Calculated properties

Fm-3m Al(100) on I-4 ZnIn2Te4(100) | r2SCAN+rVV10 with HSE06 band edges (remark: this method failed a lab check: a barrier's change between two metals on one substrate) | φBn: 0.787 eV | φBp: 0.659 eV
Ni(100) (Fm3̄m) on an Al₂O₃(011̄2) (R3̄c) substrate, lattice match 2 | r2SCAN+rVV10 | shortest distance across the interface: 1.96 Å | dipole-induced potential shift at the interface: 0.887 eV
R-3m CdCl2(0001) on R-3m Sr2NI(0001) | r2SCAN+rVV10 with HSE06 band edges | ΔEv (CdCl₂ relative to Sr₂NI): -2.71 eV | ΔEc (CdCl₂ relative to Sr₂NI): -0.652 eV
TaB₂(101̄2) (P6/mmm) on a Ti₉Se₂(010) (Pbam) substrate | r2SCAN+rVV10 | interface separation energy: 2.88 J m-2 | shortest distance across the interface: 2.21 Å | Φ(TaB₂) − Φ(Ti₉Se₂): 0.124 eV
V₅Si₃(101) (I4/mcm)/AlN(101̄0) (P6₃mc) interface | r2SCAN+rVV10 with HSE06 band edges (remark: this method failed a lab check: a barrier's change between two metals on one substrate) | φBn: 2.66 eV | φBp: 2.98 eV
SrS(100) (Fm3̄m)/ZnSnAs₂(100) (I4̄2d) interface | r2SCAN+rVV10 with HSE06 band edges | ΔEv (SrS relative to ZnSnAs₂): -1.78 eV | ΔEc (SrS relative to ZnSnAs₂): 0.992 eV
V₃Sb(100) (Pm3̄n) on a NiGe(001) (Pnma) substrate | r2SCAN+rVV10 | interface separation energy: 3.14 J m-2 | shortest distance across the interface: 2.29 Å | Φ(V₃Sb) − Φ(NiGe): -1.02 eV
ZrO₂(101) (P4₂/nmc) on a SbI₃(0001) (R3̄) substrate | r2SCAN+rVV10 | interface separation energy: 0.369 J m-2 | shortest distance across the interface: 2.99 Å | dipole-induced potential shift at the interface: 0.154 eV
β-AlGaO3/β-Ga0.5Al1.5O3, pseudomorphic on β-Ga0.5Al1.5O3(001) | a dielectric-dependent hybrid + spin-orbit coupling (remark: this method failed a lab check: barrier for holes) | ΔEv (β-AlGaO3 relative to β-Ga0.5Al1.5O3): 0.165 eV
Te2 Y1 Zr1 (P3̄m1, No. 164) | r2SCAN+rVV10 | crystallographic density Dx: 6.86 g cm⁻³ | energy above the convex hull of competing phases: 141 meV per atom | energy of cohesion: 5.05 eV atom⁻¹ | density of states at the Fermi level: 0.74 per eV per atom
Cu₃Al(021) (Pmmn) on a SrF₂(111) (Fm3̄m) substrate | r2SCAN+rVV10 (remark: this method failed a lab check: work of separation) | interface separation energy: 0.591 J m-2
RhSi(110) (P2₁3) on a ZnF₂(110) (P4₂/mnm) substrate, lattice match 2 | r2SCAN+rVV10 (remark: this method failed a lab check: work of separation) | interface separation energy: 0.745 J m-2
Ru₄Si₃(001) (Pnma) on a ThO₂(111) (Fm3̄m) substrate | r2SCAN+rVV10 (remark: this method failed a lab check: work of separation) | interface separation energy: 1.13 J m-2
Hf3 N1 Zn1 (Pm3̄m, No. 221) | DFT (r2SCAN) | bulk modulus: 164 GPa
R-3c AlF3(10-11) on Cmc21 Ge2ON2(110), fit 2 | r2SCAN+rVV10 with HSE06 band edges | ΔEv (AlF₃ relative to Ge₂ON₂): -3.22 eV | ΔEc (AlF₃ relative to Ge₂ON₂): 3.07 eV
Fm-3m KI(100) on P21/c HfO2(10-1), fit 2 | r2SCAN+rVV10 with HSE06 band edges | ΔEv (KI relative to HfO₂): 0.854 eV | ΔEc (KI relative to HfO₂): -0.100 eV
GaSb₀.₅As₀.₅/Al₀.₇₅In₀.₂₅As, pseudomorphic on In₀.₀₆₂₅Ga₀.₉₃₇₅As(001) | HSE06 + spin-orbit coupling | ΔEc (Al0.75In0.25As relative to GaSb0.5As0.5): 0.00949 eV | ΔEv (GaSb0.5As0.5 relative to Al0.75In0.25As): 0.963 eV | calculated band gap of GaSb0.5As0.5: 0.861 eV | calculated band gap of Al0.75In0.25As: 1.83 eV
NaCl(110) (Fm3̄m)/CoAl₂O₄(110) (Fd3̄m) interface, lattice match 2 | r2SCAN+rVV10 with HSE06 band edges | ΔEv (NaCl relative to CoAl₂O₄): -2.64 eV | ΔEc (NaCl relative to CoAl₂O₄): -1.04 eV
W(110) (Pm3̄n) on a Nb₃Au(110) (Pm3̄n) substrate, lattice match 3 | r2SCAN+rVV10 | interface separation energy: 7.17 J m-2 | shortest distance across the interface: 2.56 Å | Φ(W) − Φ(Nb₃Au): 0.516 eV
GaAs(001) contacted by ScSi | DFT (r2SCAN) | interface energy per unit area: 0.159 J m-2
GeO₂(100) (P4₂/mnm)/Zn₂V₂O₇(110) (C2/m) interface | r2SCAN+rVV10 with HSE06 band edges | ΔEv (GeO₂ relative to Zn₂V₂O₇): -0.929 eV | ΔEc (GeO₂ relative to Zn₂V₂O₇): -0.631 eV
Na(100) (Im3̄m)/CaO(100) (Fm3̄m) interface | r2SCAN+rVV10 with HSE06 band edges (remark: this method failed a lab check: a barrier's change between two metals on one substrate) | φBn: 1.63 eV | φBp: 3.68 eV
Co1 V1 W2 (P4/mmm, No. 123) | DFT-PBEsol | maximum atomic magnetic moment μ_max: 1.15 μ_B | spontaneous magnetization: 0.00 T | spin polarization ratio at the Fermi energy (absolute value): 0.00 % | energy gain of the FM state over the most stable alternative spin configuration: -36 meV per magnetic atom
SrF₂(110) (Fm3̄m) on an InN(112̄0) (P6₃mc) substrate, lattice match 3 | r2SCAN+rVV10 | interface separation energy: 0.665 J m-2 | shortest distance across the interface: 2.14 Å | dipole-induced potential shift at the interface: -1.41 eV